Computed values

Q: What does r²SCAN+rVV10 give for Sr-doped t-Hf0.5Zr0.5O2 (P42/nmc) with 3.12% cation substitution, 1.56% charge-compensating and 3.12% uncompensated O vacancies per O site (no applied stress, one SQS realization with cell contents Zr16Hf15SrO61) (remark: the tetragonal cell is distorted, and is tetragonal only on average)?
A: The average dynamical charge of Sr, Born (transverse) is 2.60 e, the average dynamical charge of Hf, Born (transverse) is 5.34 e, the average dynamical charge of Zr, Born (transverse) is 5.09 e and the average dynamical charge of O, Born (transverse) is -2.69 e.